With LDA, we obtain for Ti3InN (Pm-3m) (-1.2% biaxial strain in the (111) plane) a calculated E_g of 0.0 eV.